First-principles data

monoclinic B8As3P5 in Cm, No. 8; GFN1-xTB (tight binding); highest Γ-point phonon frequency of the simulation cell: 759.8 cm⁻¹; energy relative to the composition-weighted average of BP and BAs in their P63mc forms: 11.95 meV/atom
monoclinic Ba2Ir3RhGa10 in Cm, No. 8; MACE-MPA-0 (machine-learned potential); highest Γ-point phonon frequency of the simulation cell: 308.2 cm⁻¹
orthorhombic La8Ga6AlTl in Fmm2, No. 42; PET-OMAD-S (machine-learned potential); highest Γ-point phonon frequency of the simulation cell: 252.4 cm⁻¹; energy relative to the composition-weighted average of La4Ga3Al and La4Ga3Tl in their Pmm2 forms: -2.888 meV/atom
cubic Sc4MgCdS8 in F-43m, No. 216; PBEsol; highest Γ-point phonon frequency of the simulation cell: 371.2 cm⁻¹; energy relative to the composition-weighted average of Sc2CdS4 and Sc2MgS4 in their Fd-3m forms: 0.536 meV/atom